Calculated properties

formula & space group & case & functional & workfunction [eV] \\
\hline
(110) NbMo$_{3}$ surface & Fm-3m, No. 225 & film thickness 8.9 Å & hybrid DFT (HSE06) & 4.6 \\
Pb3SnS4 & C2/m & (010) surface, 10.4 Å film & DFT (r2SCAN) & 4.1 \\
PtCu5Zn6 & Immm & (001) surface, 5.7 Å film & DFT (PBEsol) & 4.5 \\
ScPtAgZn & - & (110) film, about 9 Å thick & BLYP & 3.8 \\
(101) NbAu$_{2}$Zn$_{3}$ surface & P4/mmm, No. 123 & film thickness 11.1 Å & DFT (PBEsol) & 4.8 \\
(110) BaMg surface & P4/mmm, No. 123 & film thickness 12.2 Å & hybrid DFT (HSE06) & 2.5 \\
AuY5Te4 & - & (001) thin film, around 9 Å in thickness, indices relative to the ordered structure's axes & hybrid DFT (HSE06) & 3.1 \\
(10-11) Co$_{2}$Ni$_{3}$ surface & R-3m, No. 166 & film thickness 8.4 Å & r2SCAN+rVV10 & 4.7 \\
(100) In$_{3}$SnBi surface & C2/m, No. 12 & film thickness 11.4 Å & DFT (r2SCAN) & 4.1 \\
Co2PdAl3 & P4/mmm & (110) surface, 5.9 Å film & r2SCAN+rVV10 & 4.9 \\
InSn2 & I4/mmm & (001) surface, 14.7 Å film & DFT (PBEsol) & 4.1 \\
YNiAl3 & Pnma & (010) surface, 4.0 Å film & DFT (r2SCAN) & 3.8 \\
Mg2Ti4CN & P-3m1 & (11-20) surface, 6.1 Å film & hybrid DFT (HSE06) & 3.3 \\
(010) Ag$_{5}$F$_{6}$ surface & C2/m, No. 12 & film thickness 14.6 Å & HISS & 6.8 \\
(11-20) NaCrSe$_{2}$ surface & R3m, No. 160 & film thickness 3.7 Å & DFT (r2SCAN) & 4.3 \\
(110) NiSe$_{2}$ surface & I4$_{1}$/amd, No. 141 & film thickness 9.7 Å & HISS & 5.5 \\